{"compound": "Cu4 Pt3 Zn1", "space_group": "Immm, #71", "method": "DFT (r2SCAN)", "volume [Å³ per atom]": 13.2}
{"compound": "Ga1 Mn1 Zn1", "space_group": "P6₃/mmc, #194", "method": "r2SCAN+rVV10", "volume [Å³ per atom]": 14.3}
{"compound": "Ga7AlN8", "space_group": "P3m1", "method": "hybrid DFT (HSE06)", "volume [Å³ per atom]": 11.2}
{"compound": "Mn3 Na5 O10 Sb2", "space_group": "P1, #1", "method": "r2SCAN+U", "volume [Å³ per atom]": 12.0}